Calculated properties

crystal; space group; functional; remark; energy of formation [eV per atom]
MoPdGe; P4/nmm; LDA; doubtful: it includes the strain energy of another functional's geometry; -0.13
VWSi2; Pmmm; PBE; -; -0.07
trigonal NaAu2Cu2P4; P-3m1, No. 164; PET-OMat-S (machine-learned potential); -; -0.03
monoclinic TaTi3Si3Ge; Pm, No. 6; PBEsol; -; -0.71